First-principles data

Q: What does DFT-r2SCAN give for Sr5P2O2 (space group P4/mmm)?
A: The calculated minimum direct band gap is 1.38 eV.